Computed values

[r2SCAN+rVV10 with HSE06 band edges] ordered Ga0.2Al0.8Sb (Imm2, orthorhombic), aluminum monovacancy, 4d position, fractional coordinates 0, 0.4, 0.0, optimal growth conditions for forming this defect (remark: further charges may be stable): formation energy in the +1 charge state with the Fermi level at the valence band maximum = 2.19 eV, formation energy in the 0 charge state with the Fermi level at the valence band maximum = 2.64 eV, formation energy in the -1 charge state with the Fermi level at the valence band maximum = 2.87 eV, formation energy in the -2 charge state with the Fermi level at the valence band maximum = 3.62 eV, formation energy in the -3 charge state with the Fermi level at the valence band maximum = 4.46 eV
[r2SCAN+rVV10] BaSnS3(112) surface (Pnma, orthorhombic), half a layer of S termination above half a layer of S and 2 S: E − E_VBM of occupied surface states = 0.28 eV, direction-averaged surface stress (tensile positive) = 0.8 N/m
[r2SCAN with HSE06 band edges] Y3CuGeSe7 (P63), N on Se's site, site 6c at 0.09 0.57 0.75, in the growth that favours it most (remark: further charges may be stable): formation energy (E_F = E_g/2) = 2.30 eV
[r2SCAN+rVV10] Rb2PuI6 (P-1, triclinic): unsigned on-site spin magnetic moment (Pu, w/ SOC) = 4.09 Bohr magnetons